crystal & symmetry & case & functional & remark & result & measured \\
\hline
Ni$_7$O$_8$ & Fm-3m & - & r2SCANh & - & computed smallest direct gap 2.30 eV; density ρ 6.36 g/cm^3; energy relative to competing phases -18 meV atom⁻¹ & - \\
ordered Ge$_{0.875}$Si$_{0.125}$ & P-43m & - & r2SCANh & without LO-TO splitting & highest optical phonon frequency at Γ 394 cm⁻¹ & - \\
SrWO$_4$ & I4$_1$/amd & - & r2SCAN+rVV10 & - & formation energy from the elements -2.86 eV atom⁻¹ & SrWO4 (I41/a): formation enthalpy -393 kcal/mol (298 K) \\
RhVO$_4$ & Imma & - & r2SCAN+U & - & magnetic moment per atom 0.00 μB per atom & - \\
TlSbTe$_2$(01-18) slab & R-3m & - & r2SCAN+rVV10 & - & specific surface energy 0.35 J/m^2 & - \\
GaAlGeSiAs2 & P63mc & - & TASK & - & computed difference between the minimum direct gap and the fundamental gap with the TASK functional 0.26 eV & - \\
GeTe$_2$ & P-3m1 & - & r2SCAN, from the Fermi surface & - & r2SCAN mean plasma frequency ω$_p$ 8.15 eV & - \\
SmBiO$_3$ & R-3 & carriers: electrons & PBEsol, with HSE06's band energies & - & acoustic-phonon resistivity share ρ$_{ac}$/ρ for electrons (nearest 5%) 5 %; electron density-of-states effective mass (HSE06) 0.74 m₀ & - \\
AlB2-type TiB$_2$ & P6/mmm & spin-orbit: if heavy & r2SCAN meta-GGA & - & ρ$_{ph}$(300 K) along the best-conducting direction (r2SCAN, SOC-corrected where applicable) 6.21 μΩ-cm; r2SCAN electrical resistivity anisotropy ratio (max/min, including any SOC correction) 1.28; Ziman resistivity ρ$_e$-ph at T = 77 K (r²SCAN plus SOC correction, if any) 0.18 μΩ-cm; temperature coefficient of the phonon-limited resistivity at 300 K (r2SCAN, with any spin-orbit correction) 0.551 % per K; Drude relaxation time at 300 K 51.6 fs; r2SCAN plasma frequency 3.76 eV & - \\
CuSbTeSe & Pnma & - & HSE06 hybrid DFT & - & cell volume per atom 26.9 Å³/atom & - \\
Tm(OH)$_2$Cl & Pnma & - & r2SCAN+D4 & - & formation energy from the elements -2.38 eV atom⁻¹ & - \\
Cs$_3$Bi$_2$V$_2$O$_8$(AsO$_4$) & C2/c & - & DFT (PBEsol) & - & density ρ 5.62 g/cm^3; energy relative to competing phases 3 meV atom⁻¹ & - \\